Q: What does HSE06 hybrid DFT give for MnTiF6 [Fm-3m] (+1% uniaxial strain along [111]) (remark: without LO-TO splitting)?
A: The top optical phonon is 661 cm⁻¹.